At the r²SCAN+rVV10 level, Ag5AsS4Cl2 (Amm2) shows a calculated density of 5.21 g/cm^3, a decomposition energy (negative if stable) of -6 meV per atom and a cohesive energy E_c of 3.15 eV per atom.

According to r2SCAN meta-GGA, Zn3BeS4 (Pm) has a formation energy from the elements of -1.01 eV per atom.

According to r2SCAN meta-GGA, trirutile Al2TeO6 has an ε(0) of 9.7.

At the optB86b-vdW level, AlTeI (P21/c) shows a formation energy from the elements of -0.55 eV per atom.